DFT results

Task: estimate the r2SCAN result for Sr2ZnPtO6 (space group R-3).
Answer: Curie temperature 157 K, MFA critical temperature Tc 217 K, ΘCW 217 K and magnon band width 92 meV